1. Te(SiMe3)2 adsorbed on hydroxylated α-Al2O3(0001), with 15.3 bridging OH per nm², coverage 0.73 per nm², intact: r2SCAN+rVV10 shortest nonbonded distance from adsorbate Te to surface H 2.75 Å